Simulation summary

[r2SCAN] LaNb7O19 (P321): net magnetic moment μ = 0.00 μB per atom
[r2SCAN] orthorhombic Sn7CdAg24 (Imm2): net magnetic moment μ = 0.00 μB per atom
[r2SCAN] orthorhombic AlPd5 (Pnma): net magnetic moment μ = 0.00 μB per atom
[r2SCAN] cubic AlCa3N (Pm-3m): net magnetic moment μ = 0.00 μB per atom
[r2SCAN] cubic PdBiTe (P213): net magnetic moment μ = 0.00 μB per atom
[r2SCAN] PbTcO3 (Fd-3m) (remark: the magnetic order is undecided): net magnetic moment μ = 0.50 μB per atom
[OFR2] tetragonal Al2GaFe5 (I4/mmm): net magnetic moment μ = 0.62 μB per atom
[r2SCAN] monoclinic ThY5N6 (C2/m): net magnetic moment μ = 0.00 μB per atom
[r2SCAN] ScNi4P3 (P4/mmm): net magnetic moment μ = 0.00 μB per atom
[r2SCAN] monoclinic CuIrLi (C2/m): net magnetic moment μ = 0.00 μB per atom
[r2SCAN] ThFe2Co3 (Cmmm): net magnetic moment μ = 1.50 μB per atom
[r2SCAN] rhombohedral GaLiRb2F6 (R-3m): net magnetic moment μ = 0.00 μB per atom